Calculated properties

With DFT (PBEsol), we obtain for Ca$_2$SeTe (space group P$\bar{6}$m2) a Voigt–Reuss–Hill shear modulus of 8.53 GPa, an aggregate Young's modulus Y (VRH) of 23.65 GPa and a Poisson's ratio ν$_H$ in the Hill approximation of 0.386. Calculations on ScSr$_2$ (space group I4/mmm) with MACE-MPA-0 (machine-learned potential) yield a Voigt–Reuss–Hill shear modulus of 10.13 GPa, an aggregate Young's modulus Y (VRH) of 26.17 GPa, a stiffness matrix element C11 of 33.62 GPa, a stiffness matrix element C12 of 9.98 GPa, a stiffness matrix element C13 of 19.23 GPa and a stiffness matrix element C33 of 24.79 GPa. Calculations on AuPd2In (space group P4/mmm) with PET-MAD-S 1.6 (machine-learned potential) yield a Voigt–Reuss–Hill shear modulus of 45.75 GPa, an aggregate Young's modulus Y (VRH) of 122.3 GPa, a Poisson's ratio ν$_H$ in the Hill approximation of 0.336, a longitudinal wave velocity of the polycrystalline aggregate of 3.773 km/s, a transverse sound velocity v$_t$ of the polycrystalline aggregate of 1.874 km/s and a θ$_D$ from elastic constants of 244.9 K. With PET-OMat-S (machine-learned potential), we obtain for SnIn$_3$Au$_2$ (space group P$\bar{4}$m2) a Voigt–Reuss–Hill shear modulus of 15.27 GPa, an aggregate Young's modulus Y (VRH) of 41.21 GPa, a stiffness matrix element C11 of 67.49 GPa, a stiffness matrix element C12 of 35.80 GPa, a stiffness matrix element C13 of 35.46 GPa and a stiffness matrix element C33 of 61.33 GPa. Calculations on CdMg$_3$O$_4$ (space group P3m1) with SevenNet-l3i5+D3(BJ) (machine-learned potential) yield a Voigt–Reuss–Hill shear modulus of 34.28 GPa, an aggregate Young's modulus Y (VRH) of 93.29 GPa, a stiffness matrix element C11 of 156.8 GPa, a stiffness matrix element C12 of 90.04 GPa, a stiffness matrix element C13 of 79.79 GPa and a stiffness matrix element C33 of 193.7 GPa. Calculations on Zr$_2$TaCN$_2$ (space group Imm2) with PET-OMAD-S (machine-learned potential) yield a Voigt–Reuss–Hill shear modulus of 139.9 GPa, an aggregate Young's modulus Y (VRH) of 355.4 GPa, a Poisson's ratio ν$_H$ in the Hill approximation of 0.270, a longitudinal wave velocity of the polycrystalline aggregate of 6.781 km/s, a transverse sound velocity v$_t$ of the polycrystalline aggregate of 3.804 km/s and a θ$_D$ from elastic constants of 557.6 K. Calculations on NaLiCl$_2$ (space group I$\bar{4}$2d) with SevenNet-l3i5+D3(BJ) (machine-learned potential) yield a Voigt–Reuss–Hill shear modulus of 4.71 GPa, an aggregate Young's modulus Y (VRH) of 13.19 GPa, a stiffness matrix element C11 of 32.27 GPa, a stiffness matrix element C12 of 22.84 GPa, a stiffness matrix element C13 of 22.40 GPa and a stiffness matrix element C33 of 20.84 GPa. Calculations on CaSrNBr (space group P6$_3$mc) with PET-MAD-S 1.6 (machine-learned potential) yield a Voigt–Reuss–Hill shear modulus of 35.30 GPa, an aggregate Young's modulus Y (VRH) of 86.44 GPa, a stiffness matrix element C11 of 105.4 GPa, a stiffness matrix element C12 of 32.70 GPa, a stiffness matrix element C13 of 23.09 GPa and a stiffness matrix element C33 of 102.5 GPa. Calculations on Ga$_2$La$_4$Si$_5$Ge (space group C2) with SevenNet-0 (machine-learned potential) yield a Voigt–Reuss–Hill shear modulus of 20.05 GPa, an aggregate Young's modulus Y (VRH) of 55.08 GPa, an ω$_{max}$(Γ) of the simulation cell of 311.0 cm^-1, an energy of mixing ΔE$_{mix}$ (reference states: La$_2$GaSi$_3$ and La$_2$GaGe$_3$, both in space group Imm2) of 6.905 meV per atom, a Poisson's ratio ν$_H$ in the Hill approximation of 0.374 and a longitudinal wave velocity of the polycrystalline aggregate of 4.217 km/s. Calculations on ScSeF (space group Cmcm) with PET-MAD-S 1.6 (machine-learned potential) yield a Voigt–Reuss–Hill shear modulus of 37.52 GPa, an aggregate Young's modulus Y (VRH) of 94.86 GPa, an ω$_{max}$(Γ) of the simulation cell of 520.6 cm^-1, a Poisson's ratio ν$_H$ in the Hill approximation of 0.264, a longitudinal wave velocity of the polycrystalline aggregate of 5.212 km/s and a transverse sound velocity v$_t$ of the polycrystalline aggregate of 2.951 km/s. Calculations on YLa$_5$O$_9$ (space group P3m1) with DFT (PBEsol) yield a Voigt–Reuss–Hill shear modulus of 41.55 GPa, an aggregate Young's modulus Y (VRH) of 112.4 GPa, a stiffness matrix element C11 of 215.8 GPa, a stiffness matrix element C12 of 136.7 GPa and a stiffness matrix element C13 of 88.65 GPa. With SevenNet-0 (machine-learned potential), we obtain for InAgSTe (space group I2$_1$2$_1$2$_1$) a Voigt–Reuss–Hill shear modulus of 9.37 GPa, an aggregate Young's modulus Y (VRH) of 25.96 GPa, an ω$_{max}$(Γ) of the simulation cell of 248.6 cm^-1, a Poisson's ratio ν$_H$ in the Hill approximation of 0.385, a longitudinal wave velocity of the polycrystalline aggregate of 3.085 km/s and a transverse sound velocity v$_t$ of the polycrystalline aggregate of 1.333 km/s. Calculations on Th2NSbO (space group P3m1) with SevenNet-0 (machine-learned potential) yield a Voigt–Reuss–Hill shear modulus of 38.28 GPa, an aggregate Young's modulus Y (VRH) of 102.5 GPa, a stiffness matrix element C11 of 145.9 GPa, a stiffness matrix element C12 of 82.26 GPa, a stiffness matrix element C13 of 82.21 GPa and a stiffness matrix element C33 of 171.5 GPa. With MACE-MPA-0+D3(BJ) (machine-learned potential), we obtain for MgLiKSe$_2$ (space group I$\bar{4}$m2) a Voigt–Reuss–Hill shear modulus of 13.38 GPa, an aggregate Young's modulus Y (VRH) of 34.87 GPa, a stiffness matrix element C11 of 62.44 GPa, a stiffness matrix element C12 of 8.62 GPa, a stiffness matrix element C13 of 15.30 GPa and a stiffness matrix element C33 of 62.52 GPa. With SevenNet-0 (machine-learned potential), we obtain for Ga$_2$Ba (space group Fd$\bar{3}$m) a Voigt–Reuss–Hill shear modulus of 9.57 GPa, an aggregate Young's modulus Y (VRH) of 26.23 GPa, a stiffness matrix element C11 of 48.76 GPa, a stiffness matrix element C12 of 26.01 GPa, a stiffness matrix element C44 of 8.53 GPa and a Poisson's ratio ν$_H$ in the Hill approximation of 0.370. With PET-OMAD-S (machine-learned potential), we obtain for Ti2VPd3Ge3 (space group Amm2) (remark: not the ground state) a Voigt–Reuss–Hill shear modulus of 63.02 GPa, an aggregate Young's modulus Y (VRH) of 167.4 GPa, a Poisson's ratio ν$_H$ in the Hill approximation of 0.328, a longitudinal wave velocity of the polycrystalline aggregate of 5.404 km/s, a transverse sound velocity v$_t$ of the polycrystalline aggregate of 2.732 km/s and a θ$_D$ from elastic constants of 370.2 K. Calculations on Al4GeSb2Te (space group I-42m) with MACE-MPA-0 (machine-learned potential) yield a Voigt–Reuss–Hill shear modulus of 23.86 GPa, an aggregate Young's modulus Y (VRH) of 62.15 GPa, a stiffness matrix element C11 of 73.87 GPa, a stiffness matrix element C12 of 41.91 GPa, a stiffness matrix element C13 of 41.52 GPa and a stiffness matrix element C33 of 73.98 GPa. Calculations on Al$_2$NiCo$_5$ (space group I4/mmm) with PET-OMat-S (machine-learned potential) yield a Voigt–Reuss–Hill shear modulus of 44.33 GPa, an aggregate Young's modulus Y (VRH) of 122.4 GPa, an ω$_{max}$(Γ) of the simulation cell of 359.3 cm^-1, a Poisson's ratio ν$_H$ in the Hill approximation of 0.380, a longitudinal wave velocity of the polycrystalline aggregate of 5.559 km/s and a transverse sound velocity v$_t$ of the polycrystalline aggregate of 2.443 km/s. With DFT (PBEsol), we obtain for GaAlAsSb (space group Pmc21) a Voigt–Reuss–Hill shear modulus of 33.55 GPa, an aggregate Young's modulus Y (VRH) of 84.83 GPa, a Poisson's ratio ν$_H$ in the Hill approximation of 0.264, an empirical Vickers hardness estimate of 5.066 GPa and a longitudinal wave velocity of the polycrystalline aggregate of 4.700 km/s. Calculations on RuNbAs (space group F$\bar{4}$3m) with PET-OMAD-S (machine-learned potential) yield a Voigt–Reuss–Hill shear modulus of 67.49 GPa, an aggregate Young's modulus Y (VRH) of 179.5 GPa, a stiffness matrix element C11 of 248.4 GPa, a stiffness matrix element C12 of 139.1 GPa, a stiffness matrix element C44 of 77.70 GPa and a Poisson's ratio ν$_H$ in the Hill approximation of 0.330. With PET-MAD-S 1.6 (machine-learned potential), we obtain for AlGa$_2$In$_3$Sb$_6$ (space group P3m1) a Voigt–Reuss–Hill shear modulus of 24.47 GPa, an aggregate Young's modulus Y (VRH) of 62.30 GPa, a stiffness matrix element C11 of 80.83 GPa, a stiffness matrix element C12 of 30.67 GPa, a stiffness matrix element C13 of 23.37 GPa and a stiffness matrix element C33 of 95.52 GPa. Calculations on YLaIn$_4$ (space group F$\bar{4}$3m) with PET-MAD-S 1.6 (machine-learned potential) yield a Voigt–Reuss–Hill shear modulus of 31.99 GPa, an aggregate Young's modulus Y (VRH) of 81.80 GPa, a stiffness matrix element C11 of 112.9 GPa, a stiffness matrix element C12 of 35.82 GPa, a stiffness matrix element C44 of 28.25 GPa and a Poisson's ratio ν$_H$ in the Hill approximation of 0.278. With DFT (PBEsol), we obtain for ScCrCu$_2$O$_4$ (space group C2/m) a Voigt–Reuss–Hill shear modulus of 50.19 GPa, an aggregate Young's modulus Y (VRH) of 136.3 GPa, an ω$_{max}$(Γ) of the simulation cell of 736.5 cm^-1, a maximum spin magnetic moment on a single atom of 2.537 μ_B, a Poisson's ratio ν$_H$ in the Hill approximation of 0.358 and a longitudinal wave velocity of the polycrystalline aggregate of 6.630 km/s. Calculations on CaNi3B (space group P4mm) with SevenNet-l3i5 (machine-learned potential) yield a Voigt–Reuss–Hill shear modulus of 35.54 GPa, an aggregate Young's modulus Y (VRH) of 98.59 GPa, a stiffness matrix element C11 of 227.3 GPa, a stiffness matrix element C12 of 86.65 GPa, a stiffness matrix element C13 of 125.2 GPa and a stiffness matrix element C33 of 182.3 GPa.